Compound, Space group, Functional, Result
Ca2VN3, Cmc21, r2SCAN + spin-orbit coupling, valence spin splitting 8 meV; conduction spin splitting 6 meV; conduction spin splitting coefficient α 0.05 eV Å
barium zirconium oxide BaZr2O5, C2/m, r2SCAN + spin-orbit coupling, valence spin splitting 0.00 meV; valence spin splitting coefficient α 0.00 eV Å; conduction spin splitting 0.00 meV; conduction spin splitting coefficient α 0.00 eV Å